DFT results

With M11-L, we obtain for La6Al2NO in Fm-3m (-2% biaxial strain in the (110) plane) (remark: doubtful) a density of states within about 0.2 eV of the Fermi energy of 0.473 states/eV per atom. Calculations on Cd$_{4}$Zn$_{4}$Se$_{7}$Te in Pmm2 (shear strain of +1.5% between the [001] and [100] directions) with HSE06 yield a computed lowest direct band-gap energy E$_{dir}$ of 1.600 eV, an energy relative to the unstrained structure of 0.544 meV per atom and a shear stress of 0.433 GPa. With HSE06, we obtain for AgHg2GaS4 in I-42m an E$_{f}$ of -0.42 eV/atom. Calculations on B2 strontium sulphide with AFQMC yield a bulk modulus of 59 GPa. As measured, SrS (Fm-3m) has a bulk modulus of 58 GPa. With r2SCAN, we obtain for Li$_{3}$BiTe$_{4}$ in I4/mmm a volume per atom of 27.3 Å³/atom. With optB88-vdW, we obtain for TiVO$_{4}$ in P2$_{1}$2$_{1}$2$_{1}$ a magnetic moment per atom of 0.17 μB/atom. Calculations on Ni$_{5}$GaP in P4/mmm with HSEsol yield a density of states within about 0.2 eV of the Fermi energy of 0.099 states/eV per atom. With HSE06, we obtain for PbB$_{2}$S$_{4}$ in I422 a volume per atom of 19.3 Å³/atom. Calculations on Mo$_{4}$Ir$_{2}$PtAg in Pmm2 ((001)-plane biaxial strain: +2.25%) with SevenNet-0 (machine-learned potential) yield an energy relative to the unstrained structure of 14.74 meV per atom and an average in-plane stress (σ$_{xx}$ + σ$_{yy}$)/2 (tensile > 0) of 6.617 GPa. Calculations on Ti$_{2}$Ir$_{2}$CoCuAl$_{2}$ in P-4m2 (↑↑↓) with r2SCAN yield a density of states within about 0.4 eV of the Fermi energy of 0.488 states/eV per atom, a spin polarisation of the electronic states near the Fermi level of 9.85 %, a highest spin magnetic moment among all atomic sites of 1.478 μ_B and an energy relative to the state initialized with parallel spins of 33.30 meV per Co atom. With PET-OMat-S (machine-learned potential), we obtain for Al$_{8}$PAs$_{5}$Sb$_{2}$ in R3m an E$_{f}$ of -0.38 eV/atom. With r2SCAN, we obtain for Mg$_{7}$CuO$_{8}$ in P4/mmm an E$_{f}$ of -2.67 eV/atom.